Calculated properties

We ran DFT (LDA) on ThSc (space group P4/mmm) and found that its V/N is 26 Å^3/atom.
We ran DFT (LDA) on InSc2N3 (space group Immm) and found that its V/N is 11 Å^3/atom.
We ran MACE-MPA-0 (machine-learned potential) on MnFePdNiPt4 (space group Amm2) and found that its V/N is 15 Å^3/atom.
We ran PET-MAD-S 1.6 (machine-learned potential) on TiWO5 (space group Pmn21) and found that its V/N is 13 Å^3/atom.